When bcc wolfram is calculated with DFT (r2SCAN), the average DOS within approximately ±0.4 eV of the Fermi level is 0.441 states/eV per atom and the frequency of the highest optical mode at Γ in the computed cell is 177.1 cm⁻¹.
When NiP2Si in P-4m2 (-1% biaxial strain in the (001) plane) is calculated with MS2, the average DOS within approximately ±0.2 eV of the Fermi level is 0.356 states/eV per atom and the mean Fermi velocity ⟨vF⟩ is 5.097 10⁵ m/s.
When V2Pt3 in Immm is calculated with DFT (r2SCAN), the crystal density is 15.92 g/cc, the avg. NN distance rNN is 2.663 Å, the a-axis lattice constant is 2.710 Å, the unit cell dimension b is 3.826 Å, the lattice constant c is 13.82 Å and the mean V-site bond distance (CN = 12) is 2.727 Å.
We ran DFT (r2SCAN) on PbCd2Se3 in P21/m and found that its theoretical lowest direct bandgap is 1.238 eV.